## CrMoN2 [P-3m1, #164], under biaxial strain of +2.4% in the (0001) plane
DFT (PBEsol) results
remark: doubtful
N(E) within ~0.2 eV of E_F: 0.719 states/eV per atom
average Fermi velocity: 4.051 10⁵ m/s

## HfTa2NbN4 [P2/m, #10]
r2SCAN+rVV10 results
N(E) within ~0.2 eV of E_F: 0.368 states/eV per atom